Calculated properties

wurtzite cadmium(II) telluride, (0001)-plane biaxial strain: +3%, cell clamped out of plane; r²SCAN+rVV10; hole eff. mass (directional harmonic avg.) 0.181 m0; vs experiment: unstrained CdTe (F-43m): hole mass 0.63 m_e
ordered WS<sub>1.75</sub>Se<sub>0.25</sub> [Pm, No. 6], -1% uniaxial deformation along [010]; GFN1-xTB (tight binding); hole eff. mass (directional harmonic avg.) 0.695 m0; strain energy 1.073 meV per atom; axial stress under uniaxial loading (tensile positive) -2.023 GPa
YAlO3 [R32], -2% uniaxial strain along [0001]; GGA-PBE (remark: doubtful); hole eff. mass (directional harmonic avg.) 1.732 m0
Br<sub>4</sub>Cs<sub>6</sub>O [R-3c, No. 167], -0.75% (10-10) biaxial strain; GGA-PBEsol (remark: doubtful); hole eff. mass (directional harmonic avg.) 6.819 m0